Crystal & Symmetry & Theory & Result \\
\hline
Hf3Pd & Pm-3n & DFT-LDA & density of states N(E) averaged over approximately E_F ± 0.2 eV 1.175 states/eV per atom \\
CrRuCo4Al2 & R-3m & DFT (PBEsol) & density of states N(E) averaged over approximately E_F ± 0.2 eV 0.769 states/eV per atom; DOS spin polarization near E_F 51.08 %; modulus of rigidity (Hill average) 91.59 GPa; E_VRH 240.5 GPa; elastic tensor component C11 374.2 GPa; elastic tensor component C12 146.7 GPa \\